Calculated properties

Calculations on conduction-band electrons in AgRhS2 (space group R-3m, rhombohedral) with HSE06 + SOC yield a Seebeck coefficient at 600 K (doping 1e+18 per cm³) of -601 μV/K, a Seebeck coefficient at 600 K (doping 1e+19 per cm³) of -403 μV/K, a Seebeck coefficient at 600 K (doping 1e+20 per cm³) of -213 μV/K and a Seebeck coefficient at 600 K (doping 1e+21 per cm³) of -77 μV/K.
With HSE06 + SOC, we obtain for free holes in MgHgCd2Se4 (space group I-42m, tetragonal) a Seebeck coefficient at 600 K (doping 1e+18 per cm³) of 622 μV/K, a Seebeck coefficient at 600 K (doping 1e+19 per cm³) of 425 μV/K, a Seebeck coefficient at 600 K (doping 1e+20 per cm³) of 236 μV/K and a Seebeck coefficient at 600 K (doping 1e+21 per cm³) of 96 μV/K.
Calculations on free holes in La3Ga2AlO9 (space group P-3m1, trigonal) with HSE06 + SOC yield a Seebeck coefficient at 600 K (doping 1e+18 per cm³) of 831 μV/K, a Seebeck coefficient at 600 K (doping 1e+19 per cm³) of 633 μV/K, a Seebeck coefficient at 600 K (doping 1e+20 per cm³) of 435 μV/K and a Seebeck coefficient at 600 K (doping 1e+21 per cm³) of 244 μV/K.
With HSE06 + SOC, we obtain for free holes in Cd3BeS4 (space group I-42m, tetragonal) a Seebeck coefficient at 600 K (doping 1e+18 per cm³) of 690 μV/K, a Seebeck coefficient at 600 K (doping 1e+19 per cm³) of 492 μV/K, a Seebeck coefficient at 600 K (doping 1e+20 per cm³) of 302 μV/K and a Seebeck coefficient at 600 K (doping 1e+21 per cm³) of 142 μV/K.